Computed values

Compound  Symmetry  Theory  Result
La2O2Se  No. 139  DFT-r2SCAN  bulk over shear modulus 2.68; longitudinal sound speed 4.24 km/s; transverse sound speed 2.12 km/s; mean sound speed 2.37 km/s; Debye temperature 257 K; minimum lattice thermal conductivity 0.63 W/(m K)
Y3Ni6Ge2  Im-3m  DFT-r2SCAN  reflectance (450 nm) 46 %; reflectance (550 nm) 65 %; reflectance (633 nm) 66 %; reflectance (650 nm) 66 %